First-principles data

When AlRhLi2 (F-43m) (structure optimized with r2SCAN) is calculated with PBEsol + Boltzmann transport with a constant relaxation time (remark: the same calculation in r2SCAN missed its lab check on Hall coefficients for a constant mean free path; the mean Hall coefficient's sign depends on the scattering that is assumed), the weak-field ordinary Hall coefficient at 295 K is 0.129 ×10⁻¹⁰ m³/C.